DFT (PBEsol) predicts that K3 Na1 O6 Te2 (space group P-3, no. 147) ((0001) plane strained biaxially by -3.6%, remaining dimensions unchanged) has a CBM effective mass of 1.14 m_e.
SCAN gives In5Al3N8 (space group C2/m) (+0.5% biaxial strain in the (010) plane) a CBM effective mass of 0.16 m_e.
DFT (PBE) gives O6 Pb1 Sr1 Ti2 (space group P4mm, no. 99) (lattice parameters set to BaSrTi2O6 values) (remark: doubtful) a CBM effective mass of 0.74 m_e.
DFT (PBEsol) predicts that Ba3 Hf1 O9 Zr2 (space group Cmmm, no. 65) has a CBM effective mass of 0.48 m_e.
PBE+D3(BJ) gives Ag1 Au1 Bi2 K4 (space group C2/m, no. 12) a CBM effective mass of 0.27 m_e.
GFN1-xTB (tight binding) predicts that Ge1 Si2 (space group P-3m1, no. 164) has a CBM effective mass of 0.31 m_e.
DFT (PBEsol) gives BaPbHf2O6 (space group Pmm2) (+0.8% uniaxial strain along [001]) a CBM effective mass of 0.97 m_e.
DFT (PBEsol) gives InGa3Al2P6 (space group P-4m2) a CBM effective mass of 0.34 m_e.